Calculated properties

According to r²SCAN, Al4PtCa (Pmma) has a formation energy of -0.65 eV per atom.
At the r²SCAN level, Lu3CuO6 (P-1) shows a formation energy of -3.05 eV per atom.
According to r²SCAN+U, SnCdCuO4 (Imma) has a formation energy of -1.45 eV per atom.
At the r²SCAN level, SnAu5Ge (P4/mmm) shows a formation energy of 0.06 eV per atom.
According to r²SCAN, SnIn2AuBa (Imm2) has a formation energy of -0.60 eV per atom.
According to r²SCAN, Ir2VTi3 (P-3m1) has a formation energy of -0.80 eV per atom.
According to r²SCAN+U, NbCrGaO6 (P42nm) has a formation energy of -2.40 eV per atom.
According to r²SCAN, Ir2MnNb (P4/mmm) has a formation energy of -0.53 eV per atom.